When Ce3BiGe4O16 (C222) is calculated with DFT-HSE06, the calculated VBM–CBM gap is 0.61 eV. When a (10-10)-oriented surface of Pd3AuBi2Sb6 (R-3) is calculated with DFT-r2SCAN, the surface energy per unit area is 0.68 J m⁻². We ran DFT-PBEsol on the (11-20) surface of TiNi3Zn4 (R-3m) (no spin) and found that its surface energy per unit area is 1.57 J m⁻². When AgBi4ReO10 (P-1) is calculated with DFT-HSE06, the calculated VBM–CBM gap is 2.12 eV. We ran DFT-HSE06 on Cs2SnSe2S (C2/m) and found that its calculated VBM–CBM gap is 3.00 eV. We ran DFT-r2SCAN on a (10-12)-oriented surface of BaMgO2 (P3121) and found that its surface energy per unit area is 1.00 J m⁻². When a (31-3)-oriented surface of WNi9Pt2 (C2/m) (slab: large) is calculated with DFT-r2SCAN, the E_ads of H2O (r2SCAN) is -0.82 eV, the E_ads of NH3 (r2SCAN) is -1.28 eV and the adsorption energy of H2O relative to that of NH3 at the r²SCAN level is 0.46 eV. When a (20-1)-oriented surface of Ca4TeS3 (P21/m) is calculated with r2SCAN+rVV10, the surface energy per unit area is 0.52 J m⁻². We ran the study of adsorption in the RPA (on RPBE's orbitals and r2SCAN's structures) on a (11-20)-oriented surface of NaCuSe (P63/mmc) (sites: 1) and found that its RPA adsorption energy of CO is -0.60 eV. When a (21-30)-oriented surface of Mn2Ni3Si (P63/mmc) is calculated with DFT-r2SCAN, the vacuum work function is 4.20 eV. We ran r2SCAN+D4 on Sb2AsS2 (C2/m) and found that its K0 is 32 GPa. When Ca2Hg3CdO6 (C2/m) is calculated with DFT-r2SCAN, the shear modulus is 15 GPa and the E-modulus is 42 GPa. When Nb9As2S10 (P-62m) is calculated with B3LYP, the formation energy per atom is -0.97 eV per atom. We ran DFT-HSE06 on SbO2(NO3) (P21/c) and found that its calculated VBM–CBM gap is 3.88 eV. We ran r2SCANh on PbCu16In8B7Se31Cl (P1) and found that its calculated VBM–CBM gap is 1.45 eV. When Ba12Zr9Mo2O36 (R-3m) is calculated with DFT-r2SCAN, the formation energy per atom is -3.40 eV per atom. When YNb2C3 (P-3m1) is calculated with DFT-r2SCAN, the formation energy per atom is -0.59 eV per atom. We ran DFT-r2SCAN on the (11-20) surface of Ba3Sr3Lu2Ir2O12 (R32) and found that its surface energy per unit area is 0.88 J m⁻². When K4CuCl5 (C2/m) is calculated with r2SCANh, the calculated VBM–CBM gap is 4.41 eV. When a (310)-oriented surface of B-beta cesium tin triiodide is calculated with r2SCAN+rVV10, the surface energy per unit area is 0.19 J m⁻². We ran DFT-r2SCAN on Ag20Bi3RuF32 (I-42m) and found that its formation energy per atom is -1.50 eV per atom. When a (001)-oriented surface of PdCu5Au6 (P4/mmm) (slab: large) is calculated with RPBE, the energy of oxygen adsorption with the revised Perdew–Burke–Ernzerhof (RPBE) functional is 2.91 eV, the ΔE_ads(OOH) at the RPBE level is 4.50 eV and the ΔE_O* − ΔE_OOH* from RPBE is -1.60 eV. We ran r2SCAN+rVV10 on the (110) surface of WRe16OsAs42 (Cm) and found that its surface energy per unit area is 1.14 J m⁻². We ran DFT-r2SCAN on the (104) surface of Lu2Mn2B7C (Pmc21) and found that its surface energy per unit area is 2.11 J m⁻². We ran r2SCAN+D4 on a (101)-oriented surface of bismuth(III) arsenate (P21/m) and found that its surface energy per unit area is 0.58 J m⁻². When a (001)-oriented surface of Zr3Ru4Bi (P4/mmm) is calculated with r2SCAN+rVV10, the surface energy per unit area is 1.93 J m⁻². When Mg2HgCdS4 (I-42m) is calculated with DFT-HSE06, the calculated VBM–CBM gap is 2.59 eV. When NH4Mg3AlSi3O10(OH)2 (P21) is calculated with DFT-r2SCAN, the calculated VBM–CBM gap is 5.30 eV. We ran DFT-r2SCAN on Ir4Sb5Te3 (R3) and found that its density is 10.91 g/cm^3, its energy above the convex hull of competing phases is 50 meV per atom, its cohesive energy per atom is 4.42 eV per atom and its DOS at EF is 0.43 per eV per atom. When Lu2ZnSe4 (Fd-3m) is calculated with DFT-r2SCAN, the K0 is 64 GPa. When a (102)-oriented surface of NiRuTe4 (P21/c) is calculated with r2SCAN+rVV10, the surface energy per unit area is 0.86 J m⁻². When a (0001)-oriented surface of Hf3V2Si3 (P63/mcm) is calculated with DFT-r2SCAN, the surface energy per unit area is 2.25 J m⁻².